First-principles data

At the PBEsol level, Mg₂Hg₂SSe₃ (P3m1, no. 156) shows a bulk elastic modulus of 51 GPa. At the DD-RSH-CAM+SOC level, C22H12Se4 (P-1) (on the lattice of C22H12S4) shows a theoretical min. direct gap of 2.876 eV. According to vdW-DF2, SrCuFe₂F₈ (Cmmm, no. 65) has a maximum local spin moment of 3.824 Bohr magnetons. According to PBEsol, tungsten(III) chloride (Pm3̄m, no. 221) has an average volume per atom of 26.2 Å³ per atom. According to rMS-RPBEl, In₃GaS₄Te₂ (Cm, no. 8) (remark: doubtful: it includes the strain energy of another functional's geometry) has a ΔE_f of -0.39 eV atom⁻¹. At the HSE06 level, InAl₄P₂As₃ (I4̄m2, no. 119) shows a bulk elastic modulus of 78 GPa. According to BEEF-vdW, CaPd₄O₈ (R3̄m, no. 166) (+3% equibiaxial strain in (0001), other strain components zero) (remark: doubtful: the average over energy may be far from the value at the Fermi level itself, and can even change the other way) has a density of states within about 0.4 eV of the Fermi energy of 0.720 states/eV per atom. At the WC level, HfZr₂VS₈ (C222, no. 21) shows a density of states within about 0.4 eV of the Fermi energy of 0.396 states/eV per atom, a spin polarization near the Fermi level of 67.42 % and a maximum local spin moment of 1.226 Bohr magnetons.